According to B2GP-PLYP-D3(BJ)//ωB97X-D3(BJ), gaseous YCl2(NEtMe) (name: dichloro(ethylmethylamido)yttrium) (remark: not checked against measurements) has an IE_v of 8.49 eV, an adiabatic ionisation energy to the rearranged cation of 7.72 eV, a vertical electron affinity EA_v of 0.86 eV, an adiabatic EA of 1.00 eV and a negative-ion vertical detachment energy of 1.19 eV.
At the r2SCAN+rVV10 level, a Si atom (bonded to 2 C and 2 Cl) of intact adsorbed SiMe2Cl2 on clean RuAl(110) (adsorbate coverage of 1.00 per nm²) (remark: at best metastable, as a reacted form is lower) shows a smallest bond length d(Si–C) of 1.84 Å, a longest Si–C bond of 1.85 Å, a Si-Cl bond distance of 2.08 Å and a perpendicular height above the outermost heavy atom of the adsorbate-free substrate of 3.7 Å.
At the GGA-PBEsol level, the Ni adatom on Si-terminated fluorite NiSi2(311) (ideal cut, lowest-energy termination) (remark: the same calculation in r2SCAN missed its lab check on pure metals' adatoms; its lowest form is Ni on Si's site plus Si adatom; which defect holds an off-stoichiometry is unsure; a lower path may exist; a lower form of the defect may exist; this ideal face wouldn't be stable in equilibrium) shows an E_f + Em, diffusion ∥ [0-11], stoichiometric, 300 °C of 1.44 eV and a ΔEf + ΔEm for diffusive transport perpendicular to [0-11], stoichiometric crystal at 300 °C of 2.36 eV.
According to LAK + Landauer transport, the Σ51 (1 1 10)[1-10] symmetric tilt grain boundary in bcc W (remark: the same calculation in r2SCAN missed its lab check) has a specific resistance of 1.06 fΩ m², an electron reflection coefficient R (mean) of 45.2 % and a ballistic Landauer conductance per unit area of 0.4274 ×10¹⁵ S/m².
At the r2SCAN+rVV10//rev-vdW-DF2 level, the reaction RuH(PF2)2* → RuH(PF2)* + PF2* on Ru(0001) (remark: this method puts whole depositions too far uphill) shows a reaction energy for separately adsorbed reactants and products of -0.07 eV.
According to transition-state theory on rev-vdW-DF2//r2SCAN+rVV10, the reaction O-H* + HfCl4 → O-HfCl3* + HCl at a full inhibitor layer of (dimethylamino)trimethylsilane (bound by SiMe3(NMe2) + H* → SiC3H9* + C2H7N; 2.7 per nm²) on amorphous Al₂O₃ surface with an OH density of 7.2 nm⁻² (supercell area 1.11 nm², p_gas = 10 Pa) (remark: not checked against measurements; one patch of a glass that a learned potential made; the slab has a lower form; with estimated vibrations) has an activation energy of the reaction from the adsorbed state, from the local Arrhenius slope at 250 °C of 0.67 eV, a log10(k/s⁻¹) from the adsorbed state at 250 °C of 6.7, a log10(k_rev/s⁻¹) at 250 °C of 10.3 and a log10 of the reactive sticking probability at 250 °C of -7.1.
At the B2GP-PLYP-D3(BJ)//ωB97X-D3(BJ) level, gaseous InMe2 (name: dimethylindium) (remark: not checked against measurements) shows an IE_v of 6.79 eV, an adiabatic ionization energy of 5.79 eV, a vertical electron affinity EA_v of 0.80 eV, an adiabatic EA of 1.23 eV and a negative-ion vertical detachment energy of 1.46 eV.
According to TASK, O vacancy with added N near the amorphous Al₂O₃/amorphous InGaZn₄O₇ interface (0.4 Å deep in a-Al₂O₃, measured from interface 2) (remark: one site in one model; a metastable level in HSE06; the same calculation in HSE06 missed its lab check) has a trap energy ET − EV for the +1/0 transition, with respect to the a-InGaZn₄O₇ valence band of 0.40 eV and a trap energy ET − EV for the 0/-1 transition, with respect to the a-InGaZn₄O₇ valence band of 0.57 eV.
At the transition-state theory on ωB97M-V//PBE0-D3(BJ) level, the gas-phase reaction ZnMe(nPr) → ZnHMe + propene (remark: not checked against measurements) shows a log10[k∞(200 °C)/s⁻¹] of -7.5, a log10[k∞(300 °C)/s⁻¹] of -3.9 and a log10[k∞(400 °C)/s⁻¹] of -1.3.
According to HSE, V_In–Hf_In in monoclinic InGaZnO₄ (P2/m) (Ga and Zn ordered in rows, charge -1, spin 1/2, on the In site with 6 O at a mean 2.19 Å and the In site with 6 O at a mean 2.19 Å, about C1 symmetry, nucleus: In with 6 O at 2.14 to 2.22 Å, 5.07 Å from the atom with the most spin) has an integrated spin magnetization in the atom's Voronoi volume of 0.000 electrons.
According to LDA on r2SCAN+rVV10 geometries, the 6-cation-layer unsupported (001) slab of anatase TiO₂ (space group I41/amd) (after in-plane lattice relaxation, areas referred to the as-cut slab, bare surfaces) (remark: not checked against measurements) has a surface energy per unit area (mean of both faces) of 1.0 J m-2 and a magnitude of the vacuum potential step across the slab of 0.00 eV.
At the r2SCAN on r2SCAN+rVV10 geometries level, intact adsorbed HCl on Ir(111)-(2×2) with 0.25 ML of O in fcc sites (adsorbate coverage of 0.98 per nm²) (remark: at best metastable, as a reacted form is lower) shows a surface work function in the presence of the adsorbate of 5.29 eV.
According to RPBE at r2SCAN's lattice, C_O–Ba_Hf in baddeleyite-type HfO₂ (defect charge +2, O site with CN = 3, C1 point symmetry) (remark: the structure may be metastable in r2SCAN) has an average C–O bond length over 2 bonds to the defect C of 1.322 Å.
At the r²SCAN level, an In atom (neighbours O at 2.08, 2.11, 2.11, 2.14 and 2.34 Å; nearest metal In at 3.30 Å; 2.76 Å from the defect) at interstitial H (charge +1; as a hydroxyl; nearest metals Ga at 2.4 Å, In at 2.7 Å, In at 2.8 Å, Ga at 2.9 Å and Zn at 3.0 Å) in amorphous phase of In-Ga-Zn-O with 2:1:1 cation stoichiometry (remark: such values missed their lab check, which had only other elements; a learned potential made the glass) shows a ¹¹⁵In NMR quadrupolar coupling parameter C_Q of 208 MHz and a ηQ of 0.09.
At the PBEsol on HSE06 geometries level, Ge on Si's site next to a vacancy of Si in diamond cubic Si (Fd-3m) (charge -1, spin 3/2, about C3v symmetry, nucleus: Si with 4 Si at 2.36 to 2.37 Å, 6.54 Å from the atom with the most spin, mean of 3 alike) (remark: the ground state is unsure; the isotropic part lacks core polarization) shows an isotropic HFCC of ²⁹Si of -4.74 MHz and an anisotropic ²⁹Si hyperfine constant b (A∥ = a + 2b) of -1.16 MHz.
According to r²SCAN, an O atom (neighbours Zn at 2.04 Å (which has 4 O), Zn at 2.07 Å (4 O), In at 2.15 Å (5 O), In at 2.21 Å (6 O); 2.74 Å from the defect) at an O vacancy (charge 0; the missing O was bonded to 2 In and 2 Zn; nearest metals Zn at 1.6 Å, In at 2.0 Å, Zn at 2.1 Å, In at 2.3 Å and Zn at 3.4 Å) in amorphous oxide of In and Zn in the atomic ratio 1:1 (remark: not checked against measurements; a learned potential made the glass; it may ionize in a larger cell; with the core hole its sign may differ) has an initial-state chemical shift of the O 1s binding energy from its mean in the defect-free film of 0.04 eV and an initial-state O 1s core-level shift (CLS) from the same atom's binding energy in the pristine structure of 0.28 eV.